DFT results

r²SCAN gives orthorhombic Au1 Cu2 Pd6 Sn3 in Pmmm ((010) plane strained biaxially by -1.5%) a lattice parameter a of 3.813 angstrom, a unit cell dimension b of 4.134 angstrom, a unit cell dimension c of 11.96 angstrom, a density ρ of 11.62 g/cm^3, an average nearest-neighbor distance of 2.734 angstrom and a shortest bond length from Cu to its first coordination sphere of 2.705 angstrom. HSE06+D3 gives orthorhombic C1 O2 in Pbcn (at 8 GPa) a lattice parameter a of 4.329 angstrom, a unit cell dimension b of 5.650 angstrom, a unit cell dimension c of 5.254 angstrom, a density ρ of 2.275 g/cm^3, an average nearest-neighbor distance of 1.158 angstrom and a shortest bond length from O to its first coordination sphere of 1.158 angstrom. As measured, C1 O2 (dry ice, Pa-3) at ambient pressure has a density of 1560 kg/m³. r2SCAN+D3(BJ) gives NbSe2 in P63mc (-1% uniaxial strain along [11-20]) a lattice parameter a of 3.460 angstrom, a unit cell dimension c of 25.29 angstrom, a density ρ of 6.396 g/cm^3, an average nearest-neighbor distance of 2.590 angstrom, a shortest bond length from Nb to its first coordination sphere of 2.587 angstrom and a maximum first-shell Nb–neighbour separation r_max of 2.604 angstrom. As measured, unstrained NbSe2 (P63/mmc) has a density of 6.3 g/cm³. r²SCAN gives tetragonal ordered Ta0.5Nb0.5W3 in P4/mmm a lattice parameter a of 4.527 angstrom, a unit cell dimension c of 6.385 angstrom, a density ρ of 17.47 g/cm^3, an average nearest-neighbor distance of 2.769 angstrom, a shortest bond length from W to its first coordination sphere of 2.768 angstrom and a maximum first-shell W–neighbour separation r_max of 2.771 angstrom.